crystal	symmetry	case	measured	theory	remark	heat of formation [eV/atom]
C1 Ta1	P3m1	-	C1 Ta1 (Fm-3m): formation enthalpy -142.7 kJ/mol, or -0.73936 eV/atom (298.15 K)	GGA-PBEsol	-	0.0
Bi1 O4 Ta1	Cmmm	-	-	LAK	doubtful: it includes the strain energy of another functional's geometry	-2.3
GeSiS2Se2	C2	C2 order with 50% unlike pairs	-	GGA-PBE	doubtful: it includes the strain energy of another functional's geometry	-0.4
Fe3SeO6	R3	-	-	GGA-PBEsol	-	-1.0